Computed values

Calculations on ordered Mg₀.₅Zn₀.₅Se in R-3m (+2% biaxial strain in the (0001) plane) with PBEsol yield a calculated band gap of 0.2 eV. Calculations on AlB2-type zirconium boride in P6/mmm (-0.5% biaxial strain in the (10-10) plane) with optB86b-vdW yield a calculated band gap of 0.0 eV.